Simulation summary

With r2SCAN+rVV10, we obtain for the (001) surface of Tl2ZrTe3 (P21/m) a depth of the conduction band minimum below the vacuum level in semilocal DFT of 3.61 eV and an IE (semilocal DFT) of 3.73 eV.

With r2SCAN+rVV10, we obtain for the (010) face of In4Sb3P (No. 25) a depth of the conduction band minimum below the vacuum level in semilocal DFT of 4.45 eV and an IE (semilocal DFT) of 4.64 eV.

With r2SCAN+rVV10, we obtain for the (001) face of TeSe2O6 (No. 14) (remark: the crystal distorts in a learned potential) a depth of the conduction band minimum below the vacuum level in semilocal DFT of 3.86 eV and an IE (semilocal DFT) of 5.92 eV.

With r2SCAN, we obtain for the (11-20) face of Sr7Hf(BO3)6 (No. 148) (remark: about 1.2 eV more on a face of like energy) a depth of the conduction band minimum below the vacuum level in semilocal DFT of -0.44 eV and an IE (semilocal DFT) of 4.43 eV.